We ran rev-vdW-DF2 on AlH(N(CH3)3) on the (111) surface of copper (remark: some starts fell apart, so it may be short-lived) and found that its nearest surface Cu distance from adsorbate Al is 2.45 angstrom, its intramolecular Al–N bond length of the adsorbed species is 2.11 angstrom, its longest C–N bond in the adsorbed species is 1.49 angstrom and its intramolecular Al–H bond length of the adsorbed species is 1.61 angstrom.